Calculated properties

A C atom (bonded to 2 C and F) of intact adsorbed hexafluorobutadiene on hydroxylated monoclinic HfO2(-111), with 2.3 terminal OH and 2.3 bridging OH per nm² (coverage 0.76 per nm²) was studied in r2SCAN on r2SCAN+rVV10 geometries (remark: a bond of the surface opens), where its atoms-in-molecules (AIM) charge on C in the ground state equals 0.81 e, its C Bader charge (core-hole state, incl. hole charge) equals -0.51 e and its extra electrons in the adsorbate's Bader volumes with the core hole relative to the ground state (overestimate of charge transfer) equals 0.19.
Within r2SCAN on r2SCAN+rVV10 geometries, a C atom (in C10H9ClHf; bonded to H, 2 C and Hf; one of 7 alike) of reacted HfCp2Cl2 (split into C10H9ClHf (on W), H (on W) and Cl (on W)) on bare W(110) (coverage 0.88 per nm²) (remark: other products may be lower) is found to have an atoms-in-molecules (AIM) charge on C in the ground state of -0.15 e and a spread of initial-state C 1s binding-energy shifts over like sites (maximum minus minimum) of 0.33 eV.
Within r2SCAN on r2SCAN+rVV10 geometries, a C atom (bonded to F, and to 3 Rh of the surface) of intact adsorbed CF on pristine Rh(111) (adsorbate coverage of 1.01 per nm²) is found to have an atoms-in-molecules (AIM) charge on C in the ground state of 0.36 e, a C Bader charge (core-hole state, incl. hole charge) of -0.18 e and an extra electrons in the adsorbate's Bader volumes with the core hole relative to the ground state (overestimate of charge transfer) of 1.26.
Within r²SCAN, C at a vacancy trap on the Ni sublattice of nickel monoaluminide (NiAl) (space group Pm-3m, No. 221) (C adjacent to 1 Ni and 4 Al) is found to have a C Bader charge of -2.41 e and a C Bader volume of 15.5 Å3.
A surface C atom (bonded to 3 H, and to C of the adsorbate; 1.3 Å above the adsorbate-free surface's top heavy atom) beside reacted 3-hexyne (turned into C7H13 (with CH3 from the slab, on Si)) on amorphous SiO2 with 4.1 Si-CH3 groups/nm² (adsorbate coverage of 0.69 per nm²) was studied in r2SCAN on r2SCAN+rVV10 geometries (remark: one small patch, and a learned potential made the glass; other products may be lower), where its atoms-in-molecules (AIM) charge on C in the ground state equals 0.01 e and its C Bader charge (core-hole state, incl. hole charge) equals -1.11 e.
A C atom (in C8H8O2Ru; bonded to H, 2 C and Ru; one of 2 alike) of reacted tricarbonyl(1,3-cyclohexadiene)ruthenium (split into C8H8O2Ru (on Mo and O) and CO (on Mo)) on Mo(110), with half a layer of O in threefold hollows (2×1) (coverage 0.89 per nm²) was studied in r2SCAN on r2SCAN+rVV10 geometries (remark: other products may be lower), where its atoms-in-molecules (AIM) charge on C in the ground state equals -0.13 e, its C Bader charge (core-hole state, incl. hole charge) equals -1.23 e, its extra electrons in the adsorbate's Bader volumes with the core hole relative to the ground state (overestimate of charge transfer) equals 0.87 and its spread of initial-state C 1s binding-energy shifts over like sites (maximum minus minimum) equals 0.06 eV.
A C atom (bonded to 3 H and N; one of 2 alike) of intact adsorbed SiMe3(NMe2) on pristine p(2×2)-reconstructed Si(100) with buckled dimers (adsorbate coverage of 0.85 per nm²) was studied in r2SCAN on r2SCAN+rVV10 geometries, where its atoms-in-molecules (AIM) charge on C in the ground state equals 0.23 e, its C Bader charge (core-hole state, incl. hole charge) equals -0.82 e and its extra electrons in the adsorbate's Bader volumes with the core hole relative to the ground state (overestimate of charge transfer) equals 0.21.
Within r2SCAN on r2SCAN+rVV10 geometries, a C atom (in C12H10Mo; bonded to H, 2 C and Mo, and to Ru of the surface) of reacted Mo(C6H6)2 (split into C12H10Mo (on Ru) and 2 × H (on Ru)) on pristine Ru(0001) (adsorbate coverage of 0.99 per nm²) (remark: other products may be lower) is found to have an atoms-in-molecules (AIM) charge on C in the ground state of -0.22 e, a C Bader charge (core-hole state, incl. hole charge) of -1.25 e and an extra electrons in the adsorbate's Bader volumes with the core hole relative to the ground state (overestimate of charge transfer) of 0.83.